Simulation summary

When the point defect P_{Ga} in ZB gallium arsenide (charge +1, spin 1/2, about C3v symmetry, nucleus: As with 4 Ga at 2.45 to 2.46 Å, 3.99 Å from the atom with the most spin, mean of 6 alike) is calculated with DD-PBE0 on HSE06 geometries, the C_Q(⁷⁵As) is 9.30 MHz and the ∫(ρ↑ − ρ↓) dV over the atom's Voronoi cell is 0.012 electrons.
When As on Zr's site in monoclinic ZrO2 [P21/c] (charge -2, spin 1/2, about C1 symmetry, nucleus: As with 2 O at 1.84 to 1.85 Å, part of the defect and with the most spin) is calculated with HSE06 (remark: this charge is never the stable one), the C_Q(⁷⁵As) is -251 MHz, the EFG asymmetry (V_xx − V_yy)/V_zz is 0.37, the ∫(ρ↑ − ρ↓) dV over the atom's Voronoi cell is 0.608 electrons, the spin-up minus spin-down s occupation in the atom's PAW sphere is 0.003 electrons, the p contribution to the site's PAW-sphere spin magnetisation is 0.374 electrons and the d-orbital spin population in the atom's PAW sphere is 0.007 electrons.
When As on Al's site in wurtzite AlN [P63mc] (charge -1, spin 1/2, about Cs symmetry, nucleus: As with 2 N at 1.95 Å, part of the defect and with the most spin) is calculated with DD-PBE0 on HSE06 geometries (remark: this charge is never the stable one), the C_Q(⁷⁵As) is -175 MHz and the ∫(ρ↑ − ρ↓) dV over the atom's Voronoi cell is 0.470 electrons.
When the point defect As_{C} in cubic diamond (carbon) (charge 0, spin 1/2, about C3v symmetry, nucleus: As with 4 C at 1.77 to 1.79 Å, part of the defect and with the most spin) is calculated with PBEsol on HSE06 geometries (remark: the cell is far too small for this state), the C_Q(⁷⁵As) is -19.0 MHz and the ∫(ρ↑ − ρ↓) dV over the atom's Voronoi cell is 0.062 electrons.
We ran HSE06 on the V_{O}-As_{Si} complex in quartz (silica) [P3₂21] (charge 0, spin 1/2, about C1 symmetry, nucleus: As with 3 O at 1.77 to 1.78 Å, part of the defect, 2.93 Å from the atom with the most spin) and found that its C_Q(⁷⁵As) is -172 MHz, its EFG asymmetry (V_xx − V_yy)/V_zz is 0.17, its ∫(ρ↑ − ρ↓) dV over the atom's Voronoi cell is 0.170 electrons, its spin-up minus spin-down s occupation in the atom's PAW sphere is 0.067 electrons, its p contribution to the site's PAW-sphere spin magnetisation is 0.024 electrons and its d-orbital spin population in the atom's PAW sphere is 0.010 electrons.
We ran PBEsol on HSE06 geometries on the Zn_{Si}-As_{Si} complex in diamond cubic silicon [Fd3̄m] (charge +1, spin 1, about C3v symmetry, nucleus: As with 3 Si at 2.39 Å and 1 Zn at 2.44 Å, part of the defect, 2.44 Å from the atom with the most spin) (remark: the ground state is unsure; probably depends on the cell's size) and found that its C_Q(⁷⁵As) is -94.6 MHz and its ∫(ρ↑ − ρ↓) dV over the atom's Voronoi cell is 0.012 electrons.
We ran PBEsol on HSE06 geometries on As on O's site in β-Ga2O3 [C2/m] (charge 0, spin 1/2, on the O site with 3 Ga at a mean 1.91 Å, about Cs symmetry, nucleus: As with 3 Ga at 2.26 to 2.34 Å, part of the defect and with the most spin) (remark: this charge is never the stable one) and found that its C_Q(⁷⁵As) is 232 MHz and its ∫(ρ↑ − ρ↓) dV over the atom's Voronoi cell is 0.535 electrons.
We ran PBEsol on HSE06 geometries on the point defect As_{Zn} in wurtzite zinc oxide (charge +2, spin 1/2, about C3v symmetry, nucleus: As with 4 O at 1.79 to 1.86 Å, part of the defect and with the most spin) (remark: this charge is never the stable one) and found that its C_Q(⁷⁵As) is -13.5 MHz and its ∫(ρ↑ − ρ↓) dV over the atom's Voronoi cell is 0.176 electrons.
We ran HSE06 on As on N's site in wurtzite GaN [P63mc] (charge +1, spin 1/2, about C1 symmetry, nucleus: As with 4 Ga at 2.28 to 2.36 Å, part of the defect and with the most spin) and found that its C_Q(⁷⁵As) is 240 MHz, its EFG asymmetry (V_xx − V_yy)/V_zz is 0.04, its ∫(ρ↑ − ρ↓) dV over the atom's Voronoi cell is 0.397 electrons, its spin-up minus spin-down s occupation in the atom's PAW sphere is 0.003 electrons, its p contribution to the site's PAW-sphere spin magnetisation is 0.247 electrons and its d-orbital spin population in the atom's PAW sphere is 0.002 electrons.
When As on O's site in alpha-Al2O3 [R-3c] (charge 0, spin 1/2, about C2 symmetry, nucleus: As with 4 Al at 2.15 to 2.28 Å, part of the defect and with the most spin) is calculated with PBEsol on HSE06 geometries, the C_Q(⁷⁵As) is 333 MHz and the ∫(ρ↑ − ρ↓) dV over the atom's Voronoi cell is 0.552 electrons.